Calculated properties

crystal & system & method & remark & binding energy (positive if bound) relative to a free H atom and a free Cl atom (charge +2 before and after) [eV] & binding energy (positive if bound) relative to a free H atom and a free Cl atom (charge +1 before and after) [eV] & binding energy (positive if bound) relative to a free H atom and a free Cl atom (charge 0 before and after) [eV] & binding energy (positive if bound) relative to a free H atom and a free Cl atom (Fermi level at the VBM of Si) [eV] & binding energy (positive if bound) relative to a free H atom and a free Cl atom (Fermi level at mid-gap of Si) [eV] & binding energy (positive if bound) relative to a free H atom and a free Cl atom (Fermi level at the CBM of Si) [eV] \\
\hline
a regular Si-Si bond with added H and Cl near the interface of SiO2 on Si(001) (model 2) & 1.9 Å into the Si from interface 1 & r²SCAN & one site in one model; not checked against measurements & 4.61 & 4.84 & 4.91 & 4.91 & 4.91 & 4.91 \\